First-principles data

Calculations on orthorhombic AsPSiZn [I212121] with DD-RSH-CAM yield a calculated band gap of 1.85 eV.